| Crystal | Space group | Case | Functional | Remark | Result |
|---|---|---|---|---|---|
| ion-pair production in the gas phase (e + Te(OH)₂ → Te(OH)⁺ + OH⁻ + e) | - | - | ωB97M-V//ωB97X-D3(BJ) | not checked against measurements | thermodynamic threshold (T = 0 K) 9.72 eV |
| gaseous Cu(acac)(CO) | - | name: (acetylacetonato)(carbonyl)copper | r2SCAN-D4//ωB97X-D3(BJ) | not checked against measurements; the ion is at best metastable | adiabatic electron affinity (AEA) 0.07 eV; anion VDE 0.52 eV |
| aqueous In–N oxidation reaction between Br₂ and the In(OH)₂(H₂O)–NH₂ molecular cluster model of InN | - | 1 M etchant, +3 explicit H2O, multi-step oxidation | r2SCAN-D4/SMD//B3LYP-D4 | this method missed its lab check; includes the metal's uptake of water; the metal may hold too few waters | Gibbs energy of the first intermediate relative to the separated reactants (with the bond whole and no new group other than water on the metal, 25 °C) -22.7 kJ/mol; Gibbs energy of the second intermediate relative to the separated reactants (with the bond whole and no new group other than water on the metal after the oxidant has split, 25 °C) -28.1 kJ/mol; Gibbs free energy of TS3 (In-Br bond formation) relative to the separated reactants at 25 °C -3.4 kJ mol⁻¹; Gibbs energy of the third intermediate relative to the separated reactants (with the bond whole and a new group other than water on the metal after the oxidant has split, 25 °C) -42.7 kJ/mol; ΔG‡ of TS4 (In–N bond scission) measured from the separated reactants at 25 °C -13.0 kJ mol⁻¹; relative free energy of the product complex (PC) at 25 °C, with the sum of the isolated reactants set to zero -64.7 kJ mol⁻¹ |
| 4H-silicon carbide | - | Mg atom occupying a Si lattice site neighboring H at an interstitial site (Mg(Si)–Hᵢ), 4H polytype, charge 0, spin 1/2, on the quasi-cubic site of Si, about C1 symmetry, nucleus: C with 4 Si at 1.88 to 1.90 Å, 2.84 Å from the atom with the most spin | PBEsol on HSE06 geometries | - | isotropic ¹³C hyperfine coupling constant 7.69 MHz; axial component b of the carbon-13 hyperfine tensor (A∥ = a + 2b) 9.53 MHz; spin-up minus spin-down electron count in the atom's Voronoi cell 0.086 electrons |
| ordered inverse spinel zinc orthostannate | P4₁22 | Pb atom occupying a Zn lattice site (Pb(Zn)), 4c Wyckoff site, 4 O neighbors, mean distance 1.99 Å | r2SCAN with HSE06 band edges | spin-orbit coupling matters here, and is left out; the host's gap may be too narrow | (1+/2+) defect level above the top of the valence band 1.50 eV; (1+/2+) defect level below the bottom of the conduction band 1.77 eV; (0/1+) defect level above the top of the valence band 1.94 eV; donor ionization energy (0/1+) 1.33 eV |
| clean strained-Si (001) surface (2×1, −1.5% in-plane strain) | - | reaction SiH4(g) → SiH3* + H* (dissociative adsorption) at the two atoms of one dimer (bare Si and bare Si), in-plane supercell area 2.29 nm² | RPBE//r2SCAN+rVV10 | not checked against measurements | E_ads before reaction (negative = bound) 0.01 eV; reaction energy with the separated reactants as the zero of energy, to the product -1.65 eV |
| rutile TiO2 with 2 Al for Ti and 1 O vacancy in 16 formula units | - | lowest arrangement found, stress-free, space group Cm, the ideal rutile cell's axes a ≤ b, single domain at 0 K and fixed strain | DFT-PBEsol | the same calculation in r2SCAN+rVV10 missed its lab check; functionals disagree over twofold along one direction; functionals disagree on whether it's polar; the cell is polar, so this may be a frozen ferroelectric's response; undoped rutile TiO2 comes out much too soft | mean static dielectric constant ε0 172; static k-value in the a direction 116; b-axis static dielectric constant 116; static dielectric tensor component εcc 286 |
| clean (110) facet of W | - | reaction HfCp(OMe)3 → C8H13HfO3* + H* (by C-H scission; HfCp(OMe)3 = (cyclopentadienyl)trimethoxohafnium) at a full inhibitor layer of butanethiol (bound by BuSH → C4H9* + S* + ½ H2; 2.7 per nm²), less one molecule per cell,, in-plane cell area 1.48 nm² | r2SCAN+rVV10 | - | TS bond length of the reacting C–H pair 1.22 angstrom; TS bond length of the reacting H–W pair 1.86 angstrom; TS bond length of the reacting C–W pair 2.93 angstrom |